Calculated properties

With r2SCAN, we obtain for cobalt aluminide (Pm-3m) (tensile axis ∥ [211], all other σ_ij = 0) (remark: run without spin, though a magnetic state lies lower at the highest stress) an energy relative to the unstrained structure at 1% tensile strain of 1.1 meV/atom, an energy relative to the unstrained structure at 2.5% tensile strain of 6.9 meV/atom, an energy relative to the unstrained structure at 5% tensile strain of 26.0 meV/atom, an energy relative to the unstrained structure at 7.5% tensile strain of 54.1 meV/atom, an energy relative to the unstrained structure at 10% tensile strain of 89.1 meV/atom and an energy relative to the unstrained structure at 12.5% tensile strain of 129.0 meV/atom.

With r2SCAN, we obtain for germanium telluride (R3m) (polar rhombohedral structure, in compression along [0001], other stresses relaxed) (remark: past the first instability in r2SCAN) an energy increase ΔE over the unstrained state at 8% compressive strain of 19.1 meV/atom, an energy increase ΔE over the unstrained state at 10% compressive strain of 32.0 meV/atom, an energy increase ΔE over the unstrained state at 12% compressive strain of 48.7 meV/atom, an energy increase ΔE over the unstrained state at 14% compressive strain of 67.8 meV/atom, an energy increase ΔE over the unstrained state at 16% compressive strain of 89.0 meV/atom and an energy increase ΔE over the unstrained state at 18% compressive strain of 112.7 meV/atom.

With r2SCAN, we obtain for cadmium selenide (P6_3mc) (hexagonal wurtzite, shear plane (0001), shear direction [2-1-10], cell otherwise free to deform) an E_strain at shear strain γ = 21% of 46.7 meV/atom, an E_strain at shear strain γ = 24.5% of 61.3 meV/atom, an E_strain at shear strain γ = 28% of 76.8 meV/atom and an E_strain at shear strain γ = 31.5% of 92.3 meV/atom.

With r2SCAN, we obtain for an ordered alloy formed by replacing 1 out of every 8 Ga atoms with B in gallium nitride (P6_3mc) (wurtzite, charge-neutral Ga7BN8 supercell, space group P3m1, uniaxial tension along [0001], other stress components relaxed) an energy relative to the unstrained structure at 8.4% tensile strain of 81.9 meV/atom, an energy relative to the unstrained structure at 8.8% tensile strain of 87.1 meV/atom and an energy relative to the unstrained structure at 10% tensile strain of 103.8 meV/atom.

Calculations on hafnium disulfide (P-3m1) (1T, (0001)[1-100] shear deformation, relaxed-stress conditions for all other components) with r2SCAN+rVV10 (remark: the indices depend on the axes' setting, which may be turned 180° about c from the usual one) yield an E_strain at shear strain γ = 1.4% of 0.1 meV/atom, an E_strain at shear strain γ = 3.5% of 0.8 meV/atom, an E_strain at shear strain γ = 5.2% of 1.6 meV/atom, an E_strain at shear strain γ = 6.1% of 2.1 meV/atom, an E_strain at shear strain γ = 7% of 2.6 meV/atom and an E_strain at shear strain γ = 8.7% of 3.7 meV/atom.

With r2SCAN, we obtain for pentatungsten trisilicide (I4/mcm) (W5Si3-type, uniaxial tension along [001], other stress components relaxed) (remark: past the first instability in r2SCAN) an energy relative to the unstrained structure at 22.5% tensile strain of 390.3 meV/atom, an energy relative to the unstrained structure at 25% tensile strain of 450.2 meV/atom, an energy relative to the unstrained structure at 27.5% tensile strain of 510.8 meV/atom, an energy relative to the unstrained structure at 30% tensile strain of 572.2 meV/atom, an energy relative to the unstrained structure at 32.5% tensile strain of 634.4 meV/atom and an energy relative to the unstrained structure at 35% tensile strain of 697.3 meV/atom.

With r2SCAN, we obtain for Cu3Sn (Pmmn) (Strukturbericht D0_a, b < c < a setting, shearing along [100] on (010), other stresses held at zero) an E_strain at shear strain γ = 1.4% of 0.5 meV/atom, an E_strain at shear strain γ = 3.5% of 3.2 meV/atom, an E_strain at shear strain γ = 7% of 12.3 meV/atom, an E_strain at shear strain γ = 10.5% of 26.1 meV/atom, an E_strain at shear strain γ = 14% of 42.9 meV/atom and an E_strain at shear strain γ = 17.5% of 60.1 meV/atom.

With r2SCAN, we obtain for an ordered alloy formed by replacing 1 out of every 16 Ge atoms with Sb in germanium (Fd-3m) (R3m Ge15Sb cell, zero net charge, [111] tensile loading, transverse and shear stresses relaxed) an energy relative to the unstrained structure at 1% tensile strain of 0.3 meV/atom, an energy relative to the unstrained structure at 2.5% tensile strain of 3.3 meV/atom, an energy relative to the unstrained structure at 5% tensile strain of 15.9 meV/atom, an energy relative to the unstrained structure at 7.5% tensile strain of 36.9 meV/atom, an energy relative to the unstrained structure at 10% tensile strain of 65.4 meV/atom and an energy relative to the unstrained structure at 12.5% tensile strain of 100.1 meV/atom.

With r2SCAN, we obtain for silicon carbide (P6_3mc) (hexagonal wurtzite, shear plane (0001), shear direction [1-100], cell otherwise free to deform) an E_strain at shear strain γ = 21% of 220.3 meV/atom, an E_strain at shear strain γ = 24.5% of 292.4 meV/atom, an E_strain at shear strain γ = 28% of 371.0 meV/atom, an E_strain at shear strain γ = 31.5% of 453.8 meV/atom, an E_strain at shear strain γ = 33.2% of 495.5 meV/atom and an E_strain at shear strain γ = 35% of 534.8 meV/atom.

With r2SCAN, we obtain for CdTe (F-43m) (in compression along [111], other stresses relaxed) (remark: past the first instability in r2SCAN) an energy increase ΔE over the unstrained state at 26% compressive strain of 343.2 meV/atom, an energy increase ΔE over the unstrained state at 28% compressive strain of 393.6 meV/atom and an energy increase ΔE over the unstrained state at 30% compressive strain of 445.7 meV/atom.

Calculations on tin (I4_1/amd) (A5 (β-Sn) structure, shear system (010)[001], other stress components free to relax) with r2SCAN yield an E_strain at shear strain γ = 1.4% of 0.5 meV/atom, an E_strain at shear strain γ = 3.5% of 2.9 meV/atom, an E_strain at shear strain γ = 5.2% of 6.3 meV/atom, an E_strain at shear strain γ = 6.1% of 8.3 meV/atom, an E_strain at shear strain γ = 7% of 10.6 meV/atom and an E_strain at shear strain γ = 7.4% of 11.7 meV/atom.

With r2SCAN, we obtain for an ordered alloy formed by replacing 1 out of every 8 Ga atoms with B in gallium arsenide (F-43m) (F-43m Ga7BAs8 cell, zero net charge, [111] tensile loading, transverse and shear stresses relaxed) (remark: the structure may change to another form before the highest stress) an energy relative to the unstrained structure at 22.5% tensile strain of 256.2 meV/atom.